Crystal  Symmetry  Functional  Remark  Magnetization M [μ_B/atom]
CaNiN2  Pm, monoclinic  r2SCAN meta-GGA  -  0.00
Ti3Se7  P-1, triclinic  r2SCAN+rVV10  -  0.00
FeBe3  P3m1, trigonal  r2SCAN meta-GGA  -  0.00
Ca(VO)2(PO4)2  Fdd2, orthorhombic  r2SCAN+U  the magnetic order is undecided  0.13
YReN3  Pnma, orthorhombic  r2SCAN meta-GGA  -  0.00
CaCuGe2O6  C2/c, monoclinic  r2SCAN+U  -  0.00
Sc3Ge  I-4, tetragonal  r2SCAN meta-GGA  -  0.66
PdTl  P213  r2SCAN meta-GGA  -  0.00
Ti8C4N3  C2/m  r2SCAN meta-GGA  -  0.00
TcClF3  P63/m, hexagonal  r2SCAN+rVV10  -  0.00
Be6In5Al7Si6N24  P1, triclinic  r2SCAN meta-GGA  -  0.00
Mn5Os2Ga  P-4m2, tetragonal  r2SCAN meta-GGA  -  0.60
PrEuTiO4  P21/c, monoclinic  r2SCAN+U  4f moments left out; the magnetic order is undecided  0.98
Ti3SiO8  C2/c, monoclinic  r2SCAN+U  -  0.00
Ca3La2N4  C2/m  r2SCAN meta-GGA  -  0.00
YBiO  P2/m, monoclinic  r2SCAN+rVV10  -  0.00
Ti4In3B2  P4/mmm  r2SCAN meta-GGA  the magnetic order is undecided  0.18
MgNiFeSnSe4  Pc  r2SCAN+rVV10  the magnetic order is undecided  0.00
Cu2MnTiO6  P2/m, monoclinic  r2SCAN+U  the magnetic order is undecided  0.10
ZrRuSe  F-43m  r2SCAN meta-GGA  -  0.00
MnIr2O5  Pmn21, orthorhombic  r2SCAN+U  -  0.00
NiMo2O6  Pbcn, orthorhombic  r2SCAN+U  -  0.00
BaAl2O4  R-3  r2SCAN meta-GGA  -  0.00
Ti3WN6  C2/m  r2SCAN meta-GGA  -  0.00
Mg3N2  C2/m, monoclinic  r2SCAN meta-GGA  -  0.00
Ag3AlP2  P2  r2SCAN+rVV10  -  0.00
CdSnAs  R-3m, rhombohedral  r2SCAN+rVV10  -  0.00
BiCu2InTe4  P1  r2SCAN+rVV10  -  0.00
AgHf2Se4  Fd-3m  r2SCAN+rVV10  -  0.00
Be5SiB2C  I-4m2, tetragonal  r2SCAN meta-GGA  -  0.00
AuVCl6  P-1, triclinic  r2SCAN+U+rVV10  -  0.00
Mn3O2S  C2/m, monoclinic  r2SCAN meta-GGA  -  0.00